With PET-OMAD-S (machine-learned potential), we obtain for BaAg2S2 [I41/amd, #141] a formation enthalpy of -0.88 eV atom⁻¹.
Calculations on Be2Zn3S4Te [R3m, #160] with PET-OMAD-S (machine-learned potential) yield a formation enthalpy of -0.74 eV atom⁻¹.
Calculations on FrRb2I2Br [Cm] with r²SCAN+SOC (remark: doubtful: it includes the strain energy of another functional's geometry) yield a formation enthalpy of -1.90 eV atom⁻¹.
With r2SCAN, we obtain for HfSn2GeO8 [Cmm2, #35] a formation enthalpy of -2.28 eV atom⁻¹.